DFT results

With r²SCAN+rVV10, we obtain for 4H-SiC(0001), with one H on each top Si atom, after adsorbing 2.0 H per nm² (0.98 nm² cell) (remark: a rebuilt layer, which a real surface needn't reach; from a provisional projection; on the hexagonally stacked one of this polytype's two terraces) a mean ICOHP for H-Si pairs where the added H binds to 1 Si of -6.71 eV and an average covalent bond order ICOBI between H and Si for newly added H bonded to 1 Si of 0.81.
Calculations on HCl adsorbed on clean Si(100)-p(2×2) with tilted dimers, 6.8 molecules nm⁻² (1.18 nm² cell) with r²SCAN+rVV10 (remark: a rebuilt layer, which a real surface needn't reach; from a provisional projection) yield a mean ICOHP for H-Si pairs where the added H binds to 1 Si of -6.12 eV and an average covalent bond order ICOBI between H and Si for newly added H bonded to 1 Si of 0.93.